First-principles data

AuGaMgY in F-43m, +2% uniaxial strain along [110], other dimensions held by DFT (LDA) (remark: doubtful) → electronic DOS in a window of about ±0.2 eV centered on the Fermi energy 0.333 states/eV per atom
FeB2 (iron diboride) in P6/mmm by PBEsol+SOC → electronic DOS in a window of about ±0.2 eV centered on the Fermi energy 0.655 states/eV per atom, maximum local spin moment 0.595 Bohr magnetons, largest magnitude of the atomic orbital moment μ_L 0.018 Bohr magnetons
GeSe4Sn in Cmmm by vdW-DF3-opt2 → electronic DOS in a window of about ±0.2 eV centered on the Fermi energy 0.499 states/eV per atom
Al2InNSb2 in Imm2 by AM05+SOC → electronic DOS in a window of about ±0.2 eV centered on the Fermi energy 0.082 states/eV per atom